Calculated properties

Within PBE, for the best-conducting or the mean polarisation, Li3B2H (Cmcm, #63) (wavelength: 633, thickness: 10) is found to have a ħω_p of the lowest plasmon (most conductive polarisation or polarisation average) of 7.66 eV.

Within PBE, for the best-conducting or the mean polarisation, ScAu2 (I4/mmm, #139) (wavelength: 633, thickness: 10) is found to have a ħω_p of the lowest plasmon (most conductive polarisation or polarisation average) of 10.71 eV.

Within PBEsol, for the best-conducting or the mean polarisation, AuSb8 (P-3m1) (wavelength: 633, thickness: 10) (remark: above a zero of ε1 at 0.39 eV that is too damped to count) is found to have a ħω_p of the lowest plasmon (most conductive polarisation or polarisation average) of 15.97 eV.

Within r2SCAN+rVV10, for the best-conducting or the mean polarisation, PtTe (R-3m, #166) (wavelength: 633, thickness: 10) (remark: above a zero of ε1 at 4.81 eV that is too damped to count) is found to have a ħω_p of the lowest plasmon (most conductive polarisation or polarisation average) of 15.12 eV.

Na2PtIn (F-43m, #216) (wavelength: 633, thickness: 10) was studied in PBE, for the best-conducting or the mean polarisation, where its ħω_p of the lowest plasmon (most conductive polarisation or polarisation average) equals 9.01 eV.

Within PBEsol, for the best-conducting or the mean polarisation, CaPt2Ga2 (I4/mmm, #139) (wavelength: 633, thickness: 10) (remark: above a zero of ε1 at 4.72 eV that is too damped to count) is found to have a ħω_p of the lowest plasmon (most conductive polarisation or polarisation average) of 13.35 eV.

Within PBEsol, for the best-conducting or the mean polarisation, NiHgIn4 (Cmmm, #65) (wavelength: 633, thickness: 10) is found to have a ħω_p of the lowest plasmon (most conductive polarisation or polarisation average) of 11.41 eV.

NbPt (P4/mmm) was studied in r2SCAN, for the best-conducting or the mean polarisation, where its ħω_p of the lowest plasmon (most conductive polarisation or polarisation average) equals 13.53 eV.

Within r2SCAN, for the best-conducting or the mean polarisation, nickel diantimonide (NiSb2) (Pnnm, #58) is found to have a ħω_p of the lowest plasmon (most conductive polarisation or polarisation average) of 17.15 eV.

HfCu2Si2 (I4/mmm, #139) (wavelength: 633, thickness: 10) was studied in PBEsol, for the best-conducting or the mean polarisation (remark: above a zero of ε1 at 0.87 eV that is too damped to count), where its ħω_p of the lowest plasmon (most conductive polarisation or polarisation average) equals 18.53 eV.

LiMgIn4 (P4/mmm) (wavelength: 300, thickness: 10) was studied in PBE, for the best-conducting or the mean polarisation, where its ħω_p of the lowest plasmon (most conductive polarisation or polarisation average) equals 10.91 eV.

Ca2InN (Cmcm, #63) (wavelength: 633, thickness: 10) was studied in r2SCAN+rVV10, for the best-conducting or the mean polarisation (remark: above a zero of ε1 at 0.43 eV that is too damped to count), where its ħω_p of the lowest plasmon (most conductive polarisation or polarisation average) equals 11.19 eV.

Within r2SCAN, for the best-conducting or the mean polarisation, KCu2S2 (I4/mmm) is found to have a ħω_p of the lowest plasmon (most conductive polarisation or polarisation average) of 1.38 eV.

MgPdZnGe (F-43m, #216) was studied in r2SCAN, for the best-conducting or the mean polarisation, where its ħω_p of the lowest plasmon (most conductive polarisation or polarisation average) equals 12.83 eV.

YCuSi (P6_3/mmc, #194) was studied in r2SCAN, for the best-conducting or the mean polarisation (remark: above a zero of ε1 at 0.60 eV that is too damped to count), where its ħω_p of the lowest plasmon (most conductive polarisation or polarisation average) equals 15.03 eV.

Within r2SCAN+rVV10, for the best-conducting or the mean polarisation, Sc4NCl6 (Pbam, #55) is found to have a ħω_p of the lowest plasmon (most conductive polarisation or polarisation average) of 1.62 eV.

Within r2SCAN, for the best-conducting or the mean polarisation, Sc3TlB (Pm-3m, #221) is found to have a ħω_p of the lowest plasmon (most conductive polarisation or polarisation average) of 7.74 eV.

Within r2SCAN+rVV10, for the best-conducting or the mean polarisation, Li2HgZn (Fm-3m, #225) is found to have a ħω_p of the lowest plasmon (most conductive polarisation or polarisation average) of 6.75 eV.

Within r2SCAN+rVV10, for the best-conducting or the mean polarisation, SrGa3 (I41/amd) (wavelength: 633, thickness: 10) is found to have a ħω_p of the lowest plasmon (most conductive polarisation or polarisation average) of 13.01 eV.

Within PBEsol, for the best-conducting or the mean polarisation, BaCaHg (I4mm, #107) (wavelength: 532, thickness: 10) is found to have a ħω_p of the lowest plasmon (most conductive polarisation or polarisation average) of 6.87 eV.

Within r2SCAN+rVV10, for the best-conducting or the mean polarisation, YSbTe (P4/nmm, #129) is found to have a ħω_p of the lowest plasmon (most conductive polarisation or polarisation average) of 16.42 eV.

Within r2SCAN+rVV10, for the best-conducting or the mean polarisation, Rb2Te7 (P4/m) is found to have a ħω_p of the lowest plasmon (most conductive polarisation or polarisation average) of 4.38 eV.

CaPdSn (Pnma, #62) was studied in r2SCAN, for the best-conducting or the mean polarisation (remark: above a zero of ε1 at 2.07 eV that is too damped to count), where its ħω_p of the lowest plasmon (most conductive polarisation or polarisation average) equals 12.66 eV.

Within r2SCAN, for the best-conducting or the mean polarisation, Sr2GaSiC6 (P-6m2) is found to have a ħω_p of the lowest plasmon (most conductive polarisation or polarisation average) of 8.32 eV.